Simulation summary

| Formula | Symmetry | Case | Theory | Remark | Result |
|---|---|---|---|---|---|
| wurtzite AlN | P63mc | B on Al's site next to C on N's site, in its lowest form at each charge | r2SCAN | not checked against measurements | lowest eigenvalue of the elastic dipole tensor in charge state -1, with the Fermi level at the VBM (positive for lattice expansion) -13.6 eV; intermediate principal value of the force dipole tensor (elastic dipole, positive for dilation of the crystal) in the -1 charge state, E_F at the valence band top -4.2 eV; P_1 in the -1 charge state for E_F = E_v (elastic dipole principal values ordered P_1 ≥ P_2 ≥ P_3, positive for dilatation of the crystal) -3.2 eV |
| indium gallium zinc oxide | P2/m | nearest-neighbor N_O–V_In pair, cation-ordered structure, lowest-energy configuration for each charge state | r2SCAN | the supercell may bias an open shell's anisotropy; not checked against measurements | lowest eigenvalue of the elastic dipole tensor in charge state +1, with the Fermi level at the VBM (positive for lattice expansion) -4.5 eV; intermediate principal value of the force dipole tensor (elastic dipole, positive for dilation of the crystal) in the +1 charge state, E_F at the valence band top 6.2 eV; P_1 in the +1 charge state for E_F = E_v (elastic dipole principal values ordered P_1 ≥ P_2 ≥ P_3, positive for dilatation of the crystal) 11.8 eV |
| monoclinic HfO2 | P21/c | interstitial Ru, in its lowest form at each charge | HSE06 | not checked against measurements | minimum principal component of the elastic dipole tensor for q = 0 (positive = expansive) 4.2 eV; median of the three elastic dipole tensor eigenvalues for the defect with charge 0 (positive when the crystal tends to expand) 9.2 eV; P_1 in the 0 charge state (elastic dipole principal values ordered P_1 ≥ P_2 ≥ P_3, positive for dilatation of the crystal) 21.9 eV |
| corundum (aluminum(III) oxide) | - | nearest-neighbor Ge_Al–H_i pair, ground-state configuration in each charge state | HSE06 | the supercell may bias an open shell's anisotropy; not checked against measurements | lowest eigenvalue of the elastic dipole tensor in charge state -1, with the Fermi level at the VBM (positive for lattice expansion) 9.3 eV; intermediate principal value of the force dipole tensor (elastic dipole, positive for dilation of the crystal) in the -1 charge state, E_F at the valence band top 25.5 eV; P_1 in the -1 charge state for E_F = E_v (elastic dipole principal values ordered P_1 ≥ P_2 ≥ P_3, positive for dilatation of the crystal) 25.5 eV |
| alpha-quartz silicon(IV) oxide | P3_221 | nearest-neighbor C_O–F_i pair, ground-state configuration in each charge state | DD-r2SCAN | not checked against measurements | lowest eigenvalue of the elastic dipole tensor in charge state +1, with the Fermi level at the VBM (positive for lattice expansion) -0.4 eV; intermediate principal value of the force dipole tensor (elastic dipole, positive for dilation of the crystal) in the +1 charge state, E_F at the valence band top 3.5 eV; P_1 in the +1 charge state for E_F = E_v (elastic dipole principal values ordered P_1 ≥ P_2 ≥ P_3, positive for dilatation of the crystal) 5.1 eV |
| rutile tin(IV) oxide | P4_2/mnm | F_i center, at the global minimum of its migration energy profile | PBEsol | a rival form or path lies close; not checked against measurements | lowest eigenvalue of the elastic dipole tensor in charge state +1, with the Fermi level at the VBM (positive for lattice expansion) 5.4 eV; intermediate principal value of the force dipole tensor (elastic dipole, positive for dilation of the crystal) in the +1 charge state, E_F at the valence band top 5.8 eV; P_1 in the +1 charge state for E_F = E_v (elastic dipole principal values ordered P_1 ≥ P_2 ≥ P_3, positive for dilatation of the crystal) 14.7 eV |
| elemental silicon-I | - | nearest-neighbor B_Si–N_Si pair, ground-state configuration in each charge state | r2SCAN | - | lowest eigenvalue of the elastic dipole tensor in charge state -1, with the Fermi level at the VBM (positive for lattice expansion) -25.9 eV; intermediate principal value of the force dipole tensor (elastic dipole, positive for dilation of the crystal) in the -1 charge state, E_F at the valence band top -25.9 eV; P_1 in the -1 charge state for E_F = E_v (elastic dipole principal values ordered P_1 ≥ P_2 ≥ P_3, positive for dilatation of the crystal) -4.6 eV |
| hexagonal lanthanum sesquioxide | P-3m1 | Sn_La center, ground-state configuration in each charge state | HSE06 | not checked against measurements | lowest eigenvalue of the elastic dipole tensor in charge state +1, with the Fermi level at the VBM (positive for lattice expansion) -5.6 eV; intermediate principal value of the force dipole tensor (elastic dipole, positive for dilation of the crystal) in the +1 charge state, E_F at the valence band top -5.5 eV; P_1 in the +1 charge state for E_F = E_v (elastic dipole principal values ordered P_1 ≥ P_2 ≥ P_3, positive for dilatation of the crystal) 2.2 eV |
| wurtzite gallium mononitride | - | nearest-neighbor Ge_Ga–H_i pair, ground-state configuration in each charge state | HSE06 | the pair may not be bound; not checked against measurements | lowest eigenvalue of the elastic dipole tensor in charge state +2, with the Fermi level at the VBM (positive for lattice expansion) 7.4 eV; intermediate principal value of the force dipole tensor (elastic dipole, positive for dilation of the crystal) in the +2 charge state, E_F at the valence band top 8.8 eV; P_1 in the +2 charge state for E_F = E_v (elastic dipole principal values ordered P_1 ≥ P_2 ≥ P_3, positive for dilatation of the crystal) 9.5 eV |
| zinc-blende carborundum | - | Be_Si center, ground-state configuration in each charge state | DD-r2SCAN | not checked against measurements | lowest eigenvalue of the elastic dipole tensor in charge state -1, with the Fermi level at the VBM (positive for lattice expansion) -0.3 eV; intermediate principal value of the force dipole tensor (elastic dipole, positive for dilation of the crystal) in the -1 charge state, E_F at the valence band top 0.9 eV; P_1 in the -1 charge state for E_F = E_v (elastic dipole principal values ordered P_1 ≥ P_2 ≥ P_3, positive for dilatation of the crystal) 0.9 eV |
| wurtzite zinc monoxide | P6_3mc | nearest-neighbor In_Zn–V_Zn pair, at the global minimum of its migration energy profile | HSE06 | a rival form or path lies close; not checked against measurements | lowest eigenvalue of the elastic dipole tensor in charge state -1, with the Fermi level at the VBM (positive for lattice expansion) 1.6 eV; intermediate principal value of the force dipole tensor (elastic dipole, positive for dilation of the crystal) in the -1 charge state, E_F at the valence band top 7.1 eV; P_1 in the -1 charge state for E_F = E_v (elastic dipole principal values ordered P_1 ≥ P_2 ≥ P_3, positive for dilatation of the crystal) 7.3 eV |
| elemental rhodium | Fm-3m | nearest-neighbor Cr_Rh–V_Rh pair, at the global minimum of its migration energy profile | r2SCAN | the same calculation in PBEsol missed its lab check | lowest principal elastic dipole moment (positive sign: defect expands the lattice) -9.4 eV; intermediate principal elastic dipole component (sign convention: positive = expansive) -9.4 eV; P_1 (elastic dipole principal values ordered P_1 ≥ P_2 ≥ P_3, positive for dilatation of the crystal) -9.3 eV |
| β-trisilicon tetranitride | P6_3/m | nearest-neighbor B_Si–C_Si pair, ground-state configuration in each charge state | r2SCAN | the supercell may bias an open shell's anisotropy; not checked against measurements | minimum principal component of the elastic dipole tensor for q = 0 (positive = expansive) -31.4 eV; median of the three elastic dipole tensor eigenvalues for the defect with charge 0 (positive when the crystal tends to expand) -19.9 eV; P_1 in the 0 charge state (elastic dipole principal values ordered P_1 ≥ P_2 ≥ P_3, positive for dilatation of the crystal) -4.2 eV |
| monoclinic zirconium(IV) oxide | P2_1/c | Ti_Zr center, ground-state configuration in each charge state | DD-r2SCAN | not checked against measurements | minimum principal component of the elastic dipole tensor for q = 0 (positive = expansive) -10.9 eV; median of the three elastic dipole tensor eigenvalues for the defect with charge 0 (positive when the crystal tends to expand) -7.0 eV; P_1 in the 0 charge state (elastic dipole principal values ordered P_1 ≥ P_2 ≥ P_3, positive for dilatation of the crystal) -5.1 eV |
| zinc-blende Si0.5Ge0.5 | - | Ir_Si center, ordered alloy, ground-state structure in each charge state | HSE06 | the same atoms are lower as another defect; the spin is unsure; not checked against measurements | lowest eigenvalue of the elastic dipole tensor in charge state -1, with the Fermi level at the VBM (positive for lattice expansion) -6.4 eV; intermediate principal value of the force dipole tensor (elastic dipole, positive for dilation of the crystal) in the -1 charge state, E_F at the valence band top -5.3 eV; P_1 in the -1 charge state for E_F = E_v (elastic dipole principal values ordered P_1 ≥ P_2 ≥ P_3, positive for dilatation of the crystal) 9.8 eV |
| fluorite calcium difluoride | - | Na_Ca center, ground-state configuration in each charge state | r2SCAN | the supercell may bias an open shell's anisotropy; not checked against measurements | lowest eigenvalue of the elastic dipole tensor in charge state +1, with the Fermi level at the VBM (positive for lattice expansion) 0.8 eV; intermediate principal value of the force dipole tensor (elastic dipole, positive for dilation of the crystal) in the +1 charge state, E_F at the valence band top 0.8 eV; P_1 in the +1 charge state for E_F = E_v (elastic dipole principal values ordered P_1 ≥ P_2 ≥ P_3, positive for dilatation of the crystal) 5.9 eV |
| disilicon dinitride oxide | Cmc2_1 | Ti_i center, at the global minimum of its migration energy profile | HSE06 | a rival form or path lies close; the supercell may bias an open shell's anisotropy; not checked against measurements | lowest eigenvalue of the elastic dipole tensor in charge state +2, with the Fermi level at the VBM (positive for lattice expansion) -9.9 eV; intermediate principal value of the force dipole tensor (elastic dipole, positive for dilation of the crystal) in the +2 charge state, E_F at the valence band top -5.4 eV; P_1 in the +2 charge state for E_F = E_v (elastic dipole principal values ordered P_1 ≥ P_2 ≥ P_3, positive for dilatation of the crystal) -0.7 eV |
| bromellite (beryllium monoxide) | - | nearest-neighbor V_Be–H_i pair, ground-state configuration in each charge state | r2SCAN | not checked against measurements | minimum principal component of the elastic dipole tensor for q = 0 (positive = expansive) 1.1 eV; median of the three elastic dipole tensor eigenvalues for the defect with charge 0 (positive when the crystal tends to expand) 2.9 eV; P_1 in the 0 charge state (elastic dipole principal values ordered P_1 ≥ P_2 ≥ P_3, positive for dilatation of the crystal) 5.2 eV |
| HfZrO4 | Pc | interstitial Co, an ordered alloy, in the lowest form on its migration path | HSE06 | a rival form or path lies close; the supercell may bias an open shell's anisotropy; not checked against measurements | lowest eigenvalue of the elastic dipole tensor in charge state +3, with the Fermi level at the VBM (positive for lattice expansion) 11.4 eV; intermediate principal value of the force dipole tensor (elastic dipole, positive for dilation of the crystal) in the +3 charge state, E_F at the valence band top 15.6 eV; P_1 in the +3 charge state for E_F = E_v (elastic dipole principal values ordered P_1 ≥ P_2 ≥ P_3, positive for dilatation of the crystal) 37.3 eV |
| hcp elemental ruthenium | P6_3/mmc | Sn_Ru center | PBEsol | this method missed its lab check | lowest principal elastic dipole moment (positive sign: defect expands the lattice) 10.9 eV; intermediate principal elastic dipole component (sign convention: positive = expansive) 10.9 eV; P_1 (elastic dipole principal values ordered P_1 ≥ P_2 ≥ P_3, positive for dilatation of the crystal) 16.2 eV |
| α-aluminium | - | nearest-neighbor Nb_Al–V_Al pair, at the global minimum of its migration energy profile | r2SCAN | the same calculation in PBEsol missed its lab check | lowest principal elastic dipole moment (positive sign: defect expands the lattice) -3.0 eV; intermediate principal elastic dipole component (sign convention: positive = expansive) -0.3 eV; P_1 (elastic dipole principal values ordered P_1 ≥ P_2 ≥ P_3, positive for dilatation of the crystal) -0.3 eV |
| B1 magnesium monoxide | - | nearest-neighbor V_Mg–H_i pair, ground-state configuration in each charge state | HSE06 | not checked against measurements | lowest eigenvalue of the elastic dipole tensor in charge state -1, with the Fermi level at the VBM (positive for lattice expansion) 0.4 eV; intermediate principal value of the force dipole tensor (elastic dipole, positive for dilation of the crystal) in the -1 charge state, E_F at the valence band top 3.9 eV; P_1 in the -1 charge state for E_F = E_v (elastic dipole principal values ordered P_1 ≥ P_2 ≥ P_3, positive for dilatation of the crystal) 3.9 eV |
| carbon | Fd-3m | Os_C center, ground-state configuration in each charge state | r2SCAN | - | lowest eigenvalue of the elastic dipole tensor in charge state +1, with the Fermi level at the VBM (positive for lattice expansion) 37.7 eV; intermediate principal value of the force dipole tensor (elastic dipole, positive for dilation of the crystal) in the +1 charge state, E_F at the valence band top 37.7 eV; P_1 in the +1 charge state for E_F = E_v (elastic dipole principal values ordered P_1 ≥ P_2 ≥ P_3, positive for dilatation of the crystal) 44.3 eV |
| fluorite-type CoSi2 | Fm-3m | W on Co's site | RPBE | not checked against measurements | lowest principal elastic dipole moment (positive sign: defect expands the lattice) 3.9 eV; intermediate principal elastic dipole component (sign convention: positive = expansive) 15.5 eV; P_1 (elastic dipole principal values ordered P_1 ≥ P_2 ≥ P_3, positive for dilatation of the crystal) 15.5 eV |